RhPd2Sn2 in Cmc21
functional: r2SCAN meta-GGA
4d-projected electron count per Rh site in the occupied bands: 8.5
mean energy of the filled rhodium 4d states measured from the Fermi level: -2.32 eV
4d-projected electron count per Pd site in the occupied bands: 9.4
mean energy of the filled palladium 4d states measured from the Fermi level: -3.34 eV
5s-projected electron count per Sn site in the occupied bands: 1.4
mean energy of the filled tin 5s states measured from the Fermi level: -8.10 eV

Ag2CuAuF6 in P-1
functional: r2SCAN meta-GGA
magnitude of the spin contribution to the copper magnetic moment in the presence of SOC: 0.71 Bohr magnetons
magnitude of the spin contribution to the gold magnetic moment in the presence of SOC: 0.48 Bohr magnetons